Th2Al2C3 (Pnnm) / PBEsol / K0 152 GPa
Ca3Pt4Al7 (C2/m) / r2SCAN / average interband ε2 from 800 to 2500 nm 47.1 / volume-normalized absorption cross-section of a small spherical particle in water, averaged over λ = 700–1350 nm 4.0 μm² per μm³ / volume-normalized absorption cross-section of a small spherical particle in water, averaged over λ = 400–700 nm 20.9 μm² per μm³
Ba5AlI4 (I4/m) / G0W0@r2SCAN / τe at 2 eV (G₀W₀) 2.59 fs / electron IMFP at 2 eV (G0W0) 0.8 nm / electron IMFP at 5 eV (G0W0) 0.3 nm
ordered ZnTe0.5Se0.5 (P-4m2) / AMSET without the carriers' screening of phonons (r2SCAN's bands fitted to HSE06's, with spin-orbit coupling) / relative contribution of polar optical phonons to electron scattering in the pure crystal at 900 K 96 % / AMSET n-type PF_best/PF_worst at 900 K and the optimal doping for the best axis 1.0 / (S²σ)_max along the best-performing axis (n-type, T = 900 K, AMSET) 5.9 μW/(cm K²) / electrical conductivity at an electron concentration of 10¹⁹ cm⁻³ and 900 K (AMSET) 126 S/cm / AMSET-calculated mobility at 900 K for an electron concentration of 10¹⁹ cm⁻³ 79 cm2/V·s
Co2ZnSi (Fm-3m) / r2SCAN / net magnetization 0.00 μ_B/atom
YAM (Y4Al2O9) (P21/c), temperature: 300 / Boltzmann equation in PET-MAD, on a structure that the potential relaxed and DFT didn't / average lattice thermal conductivity at 300 K from the Boltzmann transport equation with a machine-learned potential 3.39 W/m·K / phonon thermal conductivity in the direction of highest conductivity at 300 K from Boltzmann transport calculations with an ML potential 4.12 W/m·K / lattice thermal conductivity along the least conductive direction at 300 K (BTE, machine-learned potential) 2.78 W/m·K / MLIP-based Boltzmann-transport lattice thermal conductivity anisotropy (highest/lowest direction) at 300 K 1.48 / directionally averaged lattice thermal conductivity κL of the isotopically pure crystal at 300 K from the phonon BTE with an ML potential 3.39 W/m·K / mean relative phonon linewidth at 300 K (BTE, machine-learning potential) 2.54 %
ZnSnF4 (Cmc21) / HSE06 / theoretical energy gap 5.25 eV
SrTe3O8 (P42/m), (2 1 1) surface / r2SCAN / specific surface energy 0.69 J/m^2